First-principles data

With MACE-MPA-0 (machine-learned potential), we obtain for the (010) surface of Ga2Al2P3As [Cm] (3.9 Å film) a surface energy of 0.6 J m-2.

With PBE, we obtain for the TaAs(100) surface [No. 109] (6.8 Å thick) (remark: doubtful: it includes the strain energy of another functional's geometry) a surface energy of 2.2 J m-2.

Calculations on the HfZrCN(110) surface [No. 123] (9.2 Å thick) with PET-OMAD-S (machine-learned potential) yield a surface energy of 1.6 J m-2.

With PBE, we obtain for the beta-PtI2(010) surface (17.0 Å thick) (remark: doubtful: it includes the strain energy of another functional's geometry) a surface energy of 0.4 J m-2.

With r2SCAN, we obtain for the wurtzite AlAs(10-10) surface [No. 186] (13.9 Å thick) a surface energy of 0.8 J m-2.

With PET-MAD-S 1.6 (machine-learned potential), we obtain for the (110) surface of fluorite-type PtAl2 [Fm-3m] (4.2 Å film) a surface energy of 1.5 J m-2.

Calculations on the HgCdSeTe(11-20) surface [No. 160] (4.6 Å thick) with PBE+D3 (remark: doubtful: it includes the strain energy of another functional's geometry) yield a surface energy of 0.3 J m-2.

With SevenNet-l3i5 (machine-learned potential), we obtain for the Co2GaAl(110) surface [No. 123] (10.1 Å thick) a surface energy of 1.6 J m-2.

With PBEsol, we obtain for the (110) surface of LiZnN [F-43m] (10.3 Å film) a surface energy of 1.2 J m-2.

Calculations on the ZrTiPt2Si2(100) surface [No. 31] (7.7 Å thick) with LDA (remark: doubtful: it includes the strain energy of another functional's geometry) yield a surface energy of 2.7 J m-2.

With PBEsol, we obtain for the (100) surface of InGa2P2As [Imm2] (8.1 Å film) (remark: doubtful: it includes the strain energy of another functional's geometry) a surface energy of 0.7 J m-2.

Calculations on the NiMoP2(10-10) surface [No. 194] (14.5 Å thick) with PBE yield a surface energy of 1.6 J m-2.

Calculations on the delta′-Ti2N(110) surface (4.4 Å thick) with PET-MAD-S 1.6 (machine-learned potential) yield a surface energy of 3.0 J m-2.

With PBE+U, we obtain for the CuO(101) surface [No. 131] (5.1 Å thick) (remark: doubtful: it includes the strain energy of another functional's geometry) a surface energy of 0.8 J m-2.

Calculations on the (001) surface of C49 TiSi2 [Cmcm] (3.6 Å film) with PET-OMAD-S (machine-learned potential) yield a surface energy of 1.9 J m-2.

With rigid-ion Morse (force field), we obtain for the polar orthorhombic ZrO2(010) surface (5.1 Å thick) a surface energy of 2.7 J m-2. When ZrO2 (monoclinic, P21/c) is measured, the mean surface energy is 3.4 J/m² (surface enthalpy, anhydrous surface, averaged over facets, calorimetry on nanoparticles).

With PET-MAD-S 1.6 (machine-learned potential), we obtain for the (11-20) surface of MgGeN2 [P3m1] (4.8 Å film) a surface energy of 1.5 J m-2.

Calculations on the IrCu(11-20) surface [No. 166] (6.7 Å thick) with PET-OMAD-S (machine-learned potential) yield a surface energy of 2.6 J m-2.

With PBE, we obtain for the ScAlO3(11-20) surface [No. 161] (10.1 Å thick) (remark: doubtful: it includes the strain energy of another functional's geometry) a surface energy of 1.4 J m-2.

With r2SCAN, we obtain for the RuCuAl4(100) surface [No. 97] (5.9 Å thick) a surface energy of 1.8 J m-2.

With PET-OMAD-S (machine-learned potential), we obtain for the (010) surface of CoNiGe2 [Pmc21] (11.7 Å film) a surface energy of 2.1 J m-2.

With optB88-vdW, we obtain for the α-GeTe(11-20) surface (8.3 Å thick) (remark: doubtful: it includes the strain energy of another functional's geometry) a surface energy of 0.3 J m-2.

With LDA, we obtain for the Pt(001) surface (7.8 Å thick) a surface energy of 2.4 J m-2. Experiment gives Pt (Fm-3m) a mean surface energy of 2.28 J/m² (at the melting point).

With PET-OMat-S (machine-learned potential), we obtain for the SrCaSi(010) surface [No. 62] (4.9 Å thick) a surface energy of 0.5 J m-2.

With LDA, we obtain for the MgZn3O4(11-20) surface [No. 160] (6.5 Å thick) (remark: doubtful: it includes the strain energy of another functional's geometry) a surface energy of 1.3 J m-2.

Calculations on the Ni2GeNb(100) surface [No. 59] (4.0 Å thick) with PBEsol (remark: doubtful: it includes the strain energy of another functional's geometry) yield a surface energy of 2.3 J m-2.

With PBE, we obtain for the C54 TiGe2(001) surface [No. 70] (8.8 Å thick) a surface energy of 1.5 J m-2.

Calculations on the Ta2O5(010) surface [No. 59] (13.1 Å thick) with PBE yield a surface energy of 0.6 J m-2.

With LDA, we obtain for the HfNbO4(010) surface [No. 59] (7.2 Å thick) (remark: doubtful: it includes the strain energy of another functional's geometry) a surface energy of 1.2 J m-2.

Calculations on the Mo2Pt3Pd(110) surface [No. 25] (4.5 Å thick) with EAM (force field) yield a surface energy of 2.0 J m-2.

Calculations on the (001) surface of CsBSe3 [P21/c] (6.1 Å film) with PBE yield a surface energy of 0.2 J m-2.

Calculations on the (100) surface of TiSi [Cmmm] (10.9 Å film) with PBE (remark: doubtful: it includes the strain energy of another functional's geometry) yield a surface energy of 1.5 J m-2.